First-principles data

r2SCAN+rVV10 gives the reaction Al(CH3)2* → AlCH3* + CH3* (decomposition of an adsorbed fragment; the group's CH3 moves to a surface In atom that is bonded to its site, and its Al atom bonds to a surface P atom that is two bonds from its site) at two bonded surface atoms (In-CH3 and P-Al(CH3)2) on otherwise uncovered (110) surface of InP (lateral cell area of 1.47 nm²) (remark: the surface rearranged as it relaxed) a r(C-In), bond formed, in the product geometry of 2.17 Å and a r(Al-P), bond formed, in the product geometry of 2.41 Å.